First-principles data

We ran rev-vdW-DF2 on substitutional Br on the Si site 2.3 Å below the Mo/Si-terminated (110) surface of tetragonal MoSi2 and found that its Δz of Br from the topmost clean-surface atoms (positive outward) is -2.17 angstrom, its Br off-centering distance is 0.09 angstrom, its distance from the bromine atom to its nearest molybdenum neighbor is 2.47 angstrom, its distance from the bromine atom to its nearest silicon neighbor is 2.74 angstrom, its Bader net atomic charge Q(Br) is -0.51 e and its maximum displacement of the host atoms is 0.37 angstrom.

When Br substituting for one Si atom at a depth of 2.6 Å in Si-terminated RhSi(011) (MnP structure) (shortest axis b, longest axis c) is calculated with rev-vdW-DF2, the Δz of Br from the topmost clean-surface atoms (positive outward) is -2.42 angstrom, the Br off-centering distance is 0.14 angstrom, the distance from the bromine atom to its nearest rhodium neighbor is 2.52 angstrom, the distance from the bromine atom to its nearest silicon neighbor is 2.87 angstrom, the Bader net atomic charge Q(Br) is -0.14 e and the maximum displacement of the host atoms is 0.52 angstrom.